Computed values

r²SCAN+rVV10 run on BrClSc (space group No. 186) finished: cell volume per atom = 24.0 Å³/atom
r2SCAN meta-GGA run on Cl6Li2Tc (space group No. 162) finished: shear modulus G = 18 GPa, modulus of elasticity in tension = 46 GPa
r²SCAN+rVV10 run on CuZn2FeTe4 (space group I-42m) finished: bulk modulus B = 54 GPa
r²SCAN+U run on Ni2O4Zr (space group No. 13) finished: cell volume per atom = 10.7 Å³/atom